Calculated properties

In3Ga2P2Sb3 (R3m)
functional: optB88-vdW
calculated bandgap: 0.00 eV

Cu2HgIn2Se3S2 (Cm)
functional: DFT-r2SCAN
remark: doubtful: the gap is so narrow that the bands may be crossed or inverted
calculated bandgap: 0.06 eV

rhombohedral Ni₄Ru (No. 166)
functional: HISS
remark: doubtful: the cell isn't fully relaxed
calculated bandgap: 0.00 eV

monoclinic AgNaO₂ (No. 12)
functional: DD-RSH-CAM
calculated bandgap: 3.49 eV

orthorhombic BiMg₂N₃ (No. 36)
functional: DFT-HSE06
calculated bandgap: 1.63 eV

orthorhombic Ba₄SeS₂Te (No. 47)
functional: r²SCAN+D3(BJ)-ATM
calculated bandgap: 2.20 eV

rhombohedral SnCd₂Pb₄Te₇ (No. 160)
functional: HISS
calculated bandgap: 0.43 eV

MgTlF3 (Pm-3m)
functional: DFT (LDA)
calculated bandgap: 3.87 eV

tetragonal HfNa₂Cl₄Br₂ (No. 87)
functional: DD-RSH-CAM
calculated bandgap: 6.72 eV

tetragonal In₂AgNaS₄ (No. 82)
functional: DFT-r2SCAN
calculated bandgap: 1.57 eV

Cs2SnCl5I (I4mm)
functional: DD-r²SCANH
calculated bandgap: 4.26 eV

triclinic Ti₂Sr₂Ba₂Te₇Se (No. 1), external pressure of 2 GPa
functional: r²SCANh
calculated bandgap: 1.54 eV